According to DFT-PBEsol, a freestanding sheet of HfSn₂Se₆ has an enthalpy of formation of -0.62 eV atom⁻¹.
According to r2SCAN+rVV10, CdSnSeTe (space group P63mc) has an electron effective mass of 0.13 mₑ.
At the v2-sregTM level, Ti₈C₂N₃ (space group C2/m) (at 6 GPa) shows an average DOS within approximately ±0.4 eV of the Fermi level of 0.501 states/eV per atom.
According to DFT-HSE06, a sheet of AsTeCl (remark: doubtful) has an ionisation energy of 5.84 eV.